Computed values

compound  space group  theory  result
Al1 Cr5 Se8  F-43m  hybrid DFT (HSE06)  calculated least direct gap 1.27 eV
Al1 As3 In2  I-4m2  hybrid DFT (HSE06)  calculated least direct gap 1.13 eV; calculated band gap with spin-orbit coupling 1.03 eV
Cr1 Nb3 O24 P6  R3  hybrid DFT (HSE06)  calculated least direct gap 3.96 eV
Ba1 Bi2 Te4  Cmcm  r2SCAN+rVV10  calculated least direct gap 0.81 eV; calculated band gap with spin-orbit coupling 0.00 eV
C13H9NOS  P21  r2SCAN+rVV10  calculated least direct gap 2.67 eV
C16H12N2S4  P-1  hybrid DFT (HSE06)  calculated least direct gap 3.55 eV; calculated band gap with spin-orbit coupling 3.50 eV
I4 Li1 Pb1 Tl1  P21/m  r2SCAN+rVV10  calculated least direct gap 2.79 eV; calculated band gap with spin-orbit coupling 1.93 eV
Br1 Cl2 K5 O1  Immm  hybrid DFT (HSE06)  calculated least direct gap 2.40 eV; calculated band gap with spin-orbit coupling 2.40 eV